## CrCuSeTe (space group P3m1)
MACE-MPA-0 (machine-learned potential) results
elastic constant C11: 100.2 GPa
elastic constant C12: 58.16 GPa
elastic constant C13: 60.72 GPa
elastic constant C33: 93.19 GPa
elastic constant C44: 2.42 GPa